| crystal | space group | system | theory | remark | result |
|---|---|---|---|---|---|
| Sc3Ni4Sn2 | P-3m1 | - | r²SCAN | - | resistivity–mean free path product along the worst axis 23.7 ×10⁻¹⁶ Ω m² |
| Cs2TlInCl4 | P2/m | - | r2SCAN+rVV10 shifted to the HSE06 gap | - | static refractive index n(0) 1.83; electronic dielectric constant 3.33; n(589 nm) 1.88; static electronic birefringence 0.013; birefringence at 589 nm 0.011; νd 22 |
| Pd2Pt5Ga | Pbam | - | r²SCAN | - | ħω_p (intraband, unscreened) 3.69 eV; unscreened plasma energy (minimum over polarisation directions) 3.00 eV; plasmonic figure of merit −ε′/ε″ at 633 nm 0.70; opaque-surface solar absorptance α_sol 28 %; luminous transmittance of a 10 nm thick film 19 %; energy width ΔE of the hyperbolic window 0.00 eV |
| Cd2Cl3F | C2/m | - | r2SCAN+rVV10 | - | energy above the convex hull 47 meV per atom; atomisation energy per atom 2.90 eV atom⁻¹; calculated density 4.00 g/cm3 |
| Na3Li2AlSi2O8 | Cmce | - | r2SCAN shifted to the HSE06 gap | - | direct absorption onset at α = 1 μm⁻¹ 6.57 eV; theoretical absorption onset energy minus bandgap 0.60 eV; direct absorption onset at α = 10 μm⁻¹ 7.59 eV; direct-transition absorption coefficient α(589 nm) 0.00 per μm; η_max of an ideal 0.5 μm thick solar cell (direct transitions only) 0.0 % |
| PuTc2Ge2C | P4/mmm | - | r²SCAN | - | 450 nm reflectance 46 %; 550 nm reflectance 51 %; 633 nm reflectance 51 %; 650 nm reflectance 51 % |
| Rb2AlH5 | P4/mmm | - | r²SCAN | - | in-plane (ab) hole effective mass 1.0 mₑ; hole mass parallel to the c-axis 1.5 mₑ |
| ordered BaGa1.5Al2.5 | Ibam | - | r²SCAN | - | electric field gradient Vzz at Ba 3.68 ×10²¹ V/m²; electric field gradient asymmetry η at the barium nucleus 0.09; abs(CQ) for Ba 21.0 MHz; highest pure quadrupole resonance frequency of barium 10.5 MHz |
| Ni3Ge4 | C2/m | - | r²SCAN | - | Re(ε) at 633 nm 1.2; dielectric loss factor ε″ at 633 nm wavelength 23 |
| CsPO2N2H4 | P43212 | - | r²SCAN | - | in-plane (ab) hole effective mass 4.0 mₑ; hole mass parallel to the c-axis 2.4 mₑ |
| BaMg2(BO3)2 | P-1 | - | r²SCAN | - | conduction-band effective mass 0.52 mₑ |
| YIn2 | Cmmm | - | r²SCAN | metallic, and in good metals electrons carry most of the heat | B/G ratio 1.54; longitudinal sound velocity 4.02 km s⁻¹; vt 2.37 km s⁻¹; Debye sound velocity vD 2.63 km s⁻¹; Debye temp. 266 K; amorphous limit of the lattice thermal conductivity 0.56 W m⁻¹ K⁻¹ |
| GdPt2In | P63/mmc | - | r²SCAN | - | abs(CQ) for In 296 MHz; highest pure quadrupole resonance frequency of indium 49.3 MHz |
| Mn2RuIr | P4/mmm | - | r²SCAN | - | ⟨V_Bader⟩(Mn) 10.0 Å^3; ⟨V_Bader⟩(Ru) 15.5 Å^3; ⟨V_Bader⟩(Ir) 18.2 Å^3 |
| ordered Ba0.0625Sr0.9375 | P4/mmm | - | r²SCAN | - | mean atomic volume 57.9 Å³/atom |
| PtAuTe4 | C2/m | - | r2SCAN+rVV10 | - | plasma frequency ωp 4.73 eV; root mean square (RMS) electron velocity on the Fermi surface 7.83 ×10⁵ m/s; electrical resistivity times electron MFP 18.5 ×10⁻¹⁶ Ω m²; lowest plasma frequency ωp 3.43 eV; maximum plasma energy ħω_p 5.56 eV; product of bulk resistivity and mean free path (ρ0λ) along the optimal axis 14.1 ×10⁻¹⁶ Ω m² |
| Cu6NbVTe8 | P-42m | - | HSE | - | theoretical band gap including spin-orbit coupling 1.24 eV |
| BaSrRhP | Amm2 | - | r2SCAN+rVV10 | - | G 19.1 GPa; Young's modulus (Y) 51.0 GPa; transverse contraction ratio 0.34; calculated density 5.62 g/cm3; bulk modulus 51.6 GPa; universal elastic anisotropy index 1.0 |
| C28H18Eu2N4O16S2 | P-1 | 151Eu Mössbauer spectroscopy | r2SCAN+rVV10 | - | Eu isomer shift δ (vs. EuF3) -0.4 mm/s |
| Ca2Pt2In | C2/c | - | r²SCAN | - | Ca 3d projected DOS at the Fermi level (states/eV per Ca atom) 0.18; Pt 5d projected DOS at the Fermi level (states/eV per Pt atom) 0.15; In 5s projected DOS at the Fermi level (states/eV per In atom) 0.030; In 5p projected DOS at the Fermi level (states/eV per In atom) 0.63 |
| Sr6La2Al5Ta3O24 | R-3m | - | r²SCAN | - | Ta 5d orbital occupancy per atom 2.4; centre of gravity of the occupied Ta 5d states with respect to the top of the valence band -4.10 eV; O 2p orbital occupancy per atom 5.1; centre of gravity of the occupied O 2p states with respect to the top of the valence band -2.45 eV |
| Fe7Ir | P4/mmm | - | r²SCAN | - | energy width ΔE of the hyperbolic window 0.00 eV; absorptive part ε2 of the interband dielectric function averaged from 800 to 2500 nm 37 |
| La2Ir3ZnAs4 | P-4m2 | - | r²SCAN | - | C_abs/V of a small sphere in water (400–700 nm) 14 μm²/μm³; C_abs/V of a small sphere in water (700–1350 nm) 8.0 μm²/μm³ |
| laurionite-type barium hydroxide iodide | - | - | r2SCAN+rVV10 | - | ⟨q_Bader⟩(Ba) 1.57 e; ⟨q_Bader⟩(O) -1.33 e; ⟨q_Bader⟩(H) 0.53 e; ⟨q_Bader⟩(I) -0.77 e |
| C10H8N4O14SYb2 | C2/c | - | r2SCAN+rVV10 | - | volume magnetization μ0M 0.056 T |
| Y2ScInS6 | R3 | - | r²SCAN | - | Eg (r2SCAN, no SOC) 2.06 eV |
| Li2La3AmSb2O12 | P1 | - | r²SCAN | - | on-site magnetic moment m_Am 5.44 Bohr magnetons |
| K2BaMnV2O8 | P-3m1 | - | HSE | - | theoretical Eg 4.06 eV |
| 1T'-tantalum ditelluride | C2/m | - | r2SCAN+rVV10 | - | ⟨q_Bader⟩(Ta) 1.22 e; ⟨q_Bader⟩(Te) -0.61 e |
| RhAsP | P21/c | - | r2SCAN shifted to the HSE06 gap | - | refractive index along the b axis at 589 nm 4.68; real part of the refractive index at 589 nm with the electric field 17° off the a axis 4.60; RI at 589 nm (40° from the c axis) 5.38 |
| NaPr4N2I7 | Pna21 | - | r2SCAN+rVV10 | - | ⟨q_Bader⟩(Na) 0.86 e; ⟨q_Bader⟩(Pr) 1.92 e; ⟨q_Bader⟩(N) -1.72 e; ⟨q_Bader⟩(I) -0.73 e |
| MnAm6Si2S14 | P3 | - | r²SCAN | - | theoretical band gap of the insulating spin channel 2.32 eV |